compound; symmetry; case; functional; result
(101̄0)-oriented hexagonal K₆CdO₄ surface; P6₃mc, no. 186; outermost layer K, subsurface 2 K; r2SCAN meta-GGA; Δz of surface K (positive away from the slab center) 0.05 Å
(101)-oriented tetragonal MnCo₄Ga₅ surface; P4/mmm, no. 123; outermost layer CoGa, subsurface CoGa and MnGa; r2SCAN meta-GGA; "local moment on the cobalt atoms nearest the surface 1.61 μB; local moment on the manganese atoms nearest the surface 3.64 μB"
SrAlF5; P21/c; Y on Sr's site, site 4e at 0.26 0.72 0.54; r2SCAN with HSE06 band edges; emission FWHM at room temperature for hole capture in charge state 0 0.82 eV
(112̄2)-oriented hexagonal BaSi₄O₉ surface; P6̄c2, no. 188; outermost layer O, subsurface 2 O, SiO, O, O and Si; r2SCAN meta-GGA; theoretical surface band gap 4.12 eV